N diffusion along the coincidence interface of Ru(0001) with O-terminated α-quartz SiO2(0001), 13:4 coincidence cell, rotation angle 13.9°, SiO2 strained by -0.9% and -0.9%
functional: PBEsol
remark: the same calculation in r2SCAN missed its lab check; an idealized interface; some host atoms leave their sites in the lowest form
energy of the interstitial N above the most stable state of N there: 0.00 eV